Simulation summary

vdW-DF2 gives a thin (110)-oriented layer of CoPt2Cu (about 8 Å thick) a near-Fermi-level density of states (DOS, window half-width ≈ 0.2 eV) of 1.107 states/eV per atom, a spin polarization ratio near the Fermi energy of -49.60 % and a largest on-site spin moment of 1.942 μB.

PBEsol gives MgAl2HfO6 (R3) (remark: doubtful) a harmonic mean of the directional hole effective masses of 1.095 m_e.